## amorphous indium-gallium oxide (2:1 In:Ga), O atom (neighbours Ga at 1.91 Å (which has 6 O), Ga at 1.98 Å (5 O), In at 2.05 Å (5 O), In at 2.55 Å (6 O); 2.38 Å from the defect) at an O vacancy holding one H (charge -1; as H on metal; the missing O was bonded to 2 In and 1 Ga; nearest metals Ga at 1.9 Å, In at 2.1 Å, In at 2.3 Å, In at 3.2 Å and Ga at 3.3 Å)
r2SCAN ΔSCF results
remark: not checked against measurements; a learned potential made the glass; metals trap two of the electrons, and in HSE06 such forms are almost never as stable as charge +1; without the cell's charged background, about 0.2 eV higher per unit of positive charge
E_B(O 1s) − ⟨E_B(O 1s, defect-free film)⟩: -0.11 eV

## hexagonal La2O3, complex formed by interstitial O and interstitial O, charge -2, at a 6-fold site of O, C1 symmetry, local vibrational mode: the 3rd highest of 6
RPBE at r2SCAN's lattice results
remark: its lab check passed, but had no case like this; may lie within the host's longitudinal optical band
harmonic frequency calculated in the 70-atom host supercell with one k-point: 581 cm^-1

## ferroelectric Pca2_1 Hf0.5Zr0.5O2(001) film sandwiched between Ta-terminated TaN(111) electrodes under short-circuit conditions, 8 cation planes thick, ordered alloy, rock-salt TaN strained to fit the film, abrupt single-domain model, polarization counted from cubic fluorite, polarized from bottom to top, with one O moved from the film's outermost layer into the electrode at the top interface, one per 79 Å², neutral cell
r2SCAN+rVV10 results
remark: not checked against measurements; an electrode reconstructed; the defect may be spread over several sites
shortest vacancy–Zr distance after geometry optimization: 1.80 angstrom
shortest vacancy–N distance after geometry optimization: 2.73 angstrom
shortest vacancy–Hf distance after geometry optimization: 2.23 angstrom

## P on Ge's site with added H near the interface of pseudomorphic Si0.5Ge0.5 on Si(001), 3.5 Å into the Si0.5Ge0.5 from interface 1
DFT-HSE06 results
remark: one site in one model; the passivant doesn't stay bonded at the defect
total spin moment in charge state 0: 0.00 μ_B

## c-Si, complex formed by a substitutional Al dopant and a Cr interstitial defect, charge +1, Cs but nearly C3v symmetry, atom: the defect's Al, with 4 Si and 1 Cr as neighbours
DFT-r2SCAN results
remark: a nearby empty level may soften the modes too much
Einstein wavenumber ν̃_E in the stiffest direction with the remaining atoms held fixed: 438 cm^-1
ν̃_E (intermediate-stiffness axis, all other atoms fixed): 269 cm^-1
Einstein wavenumber along the softest principal axis (all other atoms fixed): 221 cm^-1
Einstein wavenumber ν̃_E in the stiffest direction with the remaining atoms held fixed (supercell of 64 sites, one k-point): 445 cm^-1

## HfZrO4 in Pc, complex formed by a W substitutional on Hf and an Y substitutional on Zr, an ordered alloy, in its lowest form at each charge
DFT-HSE06 results
remark: the supercell may bias an open shell's anisotropy; not checked against measurements
slope of the defect formation energy versus biaxial strain in the (001) plane (tensile positive) for charge state 0: -34 meV/%
slope of defect formation energy vs. axial tensile strain, uniaxial stress in the [100] direction, q = 0: -4 meV/%

## Zn2SnO4 (P4122) doped to 1.5×10²¹ cm⁻³ with Mo on the Zn sublattice (6.25% of sites), periodic array of neutral dopants, site beside 6 O, at the undoped r2SCAN lattice, no spin-orbit coupling
HSE06 on r2SCAN geometries results
remark: not checked against measurements
centroid of the minority-spin Mo d resonance in the conduction band, measured from the valence band maximum: 6.26 eV
minimum energy of the minority-spin Mo d band within the conduction band, measured from the valence-band edge: 6.06 eV
E_top(Mo d, minority spin, in CB) − E_VBM: 6.47 eV
electron occupancy of the spin-down (minority) Mo d level in the conduction band: 0.0 %
share on Mo of the minority-spin Mo d level in the conduction band: 67 %

## C_i near the Al2O3/4H-SiC(0001) interface, 3.6 Å into the 4H-SiC from interface 2, the C face, (000-1), of 4H-SiC against Al2O3, bonded to 1 C + 3 Si at charge +2, bonded to 1 C + 3 Si at charge -2
DFT-HSE06 results
remark: one site in one model; not converged with the cell's size; this method missed its lab check
vertical (0 → -1) level relative to the valence band maximum of 4H-SiC: 2.52 eV
E_rel (q: 0 → -1, after the vertical transition): 0.59 eV
vertical (-1 → 0) level relative to the valence band maximum of 4H-SiC: 1.29 eV
E_rel (q: -1 → 0, after the vertical transition): 0.64 eV
ΔQ (0/-1): 2.0 amu^½ Å